According to PET-OMat-S (machine-learned potential), tetragonal FeCuSb (P4/nmm) has a bulk modulus of 92 GPa.